Computed values

| Compound | Symmetry | Case | Functional | Theoretical band gap Eg [eV] |
|---|---|---|---|---|
| perovskite potassium zinc fluoride | Pm-3m | under biaxial strain of +3% in the (001) plane, other dimensions fixed | GW (G0W0 from r2SCAN) | 7.59 |
| Ti5NbRh2 | P-4m2 | - | DFT-HSE06 | 0.00 |